DFT results

amorphous InGaZnO4 (cooled at 270 K/ps), O atom (bonded to 3 In and 1 Zn; 3.94 Å from the defect) at interstitial H (charge -1; as H on metal; nearest metals Ga at 1.6 Å, Zn at 2.3 Å, Zn at 2.5 Å, In at 3.1 Å and Ga at 3.1 Å) by LAK on r²SCAN geometries (remark: such values missed their lab check; a learned potential made the glass; usually not the lowest form at this charge) → electric quadrupole coupling constant C_Q of the O-17 nucleus -2.01 MHz